First-principles data

[scalar-relativistic LDA] isolated system of one neutral iron atom and one neutral cobalt atom, lowest electronic state found, head-on collision, vs. center-of-mass energy (remark: not checked against measurements): classical turning point at 1000 eV = 0.516 Å, classical turning point at 3000 eV = 0.3641 Å